HSE06 run on Ca2ZnAuN (P4/mmm) finished: lowest zone-centre optic mode frequency (negative when imaginary) = 46.83 cm^-1
PBEsol on HSE06 bands + spin-orbit coupling run on ordered Hf0.5Zr0.5S2 (P2/m) (remark: doubtful) finished: electron mobility averaged over all directions at 300 K = 26.72 cm²/(V s), average electron mobility in the strained plane at 300 K = 21.64 cm²/(V s), 300 K electron mobility, perpendicular to the plane of strain = 36.88 cm²/(V s), μ_h (300 K, directional average) = 23.76 cm²/(V s), in-plane averaged hole mobility μ_h (strained plane, T = 300 K) = 30.70 cm²/(V s), mobility of holes along the normal to the strained plane at T = 300 K = 9.881 cm²/(V s)
vdW-DF3-opt1 run on AuAlSiSe4 (I-4) finished: B_0 = 45 GPa
HSEsol run on Au3Ag4 (Immm) finished: volume per atom = 16.9 Å3/atom
PET-MAD-S 1.6 (machine-learned potential) run on Hf3TaRh2 (P4/mmm) finished: C44 = 63.30 GPa, polycrystalline Poisson's ratio ν (Hill average) = 0.370
r2SCAN+SOC run on HfZrAsN (R3m) finished: average DOS within approximately ±0.4 eV of the Fermi level = 0.111 states/eV per atom
GW (G₀W₀@HSE06) run on spinel CdAl2O4 finished: calculated smallest direct gap = 5.346 eV
HSE03+SOC run on TiPdZnAl (F-43m) (remark: without LO-TO splitting) finished: top zone-centre optical mode = 259 cm^-1
r2SCAN run on Y2Pt3NiAl2 (P3m1) finished: lattice parameter along the a axis = 4.272 Å, c = 9.187 Å, density = 10.01 g/cm³, average nearest-neighbour interatomic distance = 2.650 Å
LDA run on ordered Ga0.75Al0.25As0.75Sb0.25 (R3m) finished: C44 = 36.05 GPa, polycrystalline Poisson's ratio ν (Hill average) = 0.256, Vickers hardness predicted by an empirical model = 5.948 GPa, longitudinal acoustic velocity (polycrystalline average) = 4.844 km/s, polycrystalline shear wave velocity = 2.776 km/s, elastic Debye temperature θ_D = 319.8 K
DSH+SOC run on InGa6P7 (R3m) finished: calculated smallest direct gap = 2.115 eV
r2SCAN+rVV10 run on Ba3Sc4O9 (R-3), +4.5% biaxial strain in the (11-20) plane finished: strain energy = 46.95 meV/atom, avg. in-plane stress (+ = tension) = 10.90 GPa
LDA run on Zn6TiO8 (Fm-3m), -0.75% uniaxial strain along [111] finished: calculated VBM–CBM gap = 1.45 eV
rVV10 run on hexagonal GaTe (P63/mmc), +2.4% uniaxial strain along [1-100] finished: lowest zone-centre optic mode frequency (negative when imaginary) = 16.09 cm^-1
PBEsol run on beta-HfMo2O8 (C2/c), -1% biaxial strain in the (001) plane finished: volume per atom = 12.6 Å3/atom
r2SCAN run on Si2CGe (P3m1), +2.4% biaxial strain in the (0001) plane, other dimensions held (remark: doubtful) finished: phonon contribution to the basal-plane electrical resistivity at 300 K = 83.67 μΩ·cm, e-ph resistivity at 300 K (I ∥ c) = 182.1 μΩ·cm, electron-phonon coupling parameter = 0.393, electron mean free path λ (300 K) = 6.011 nm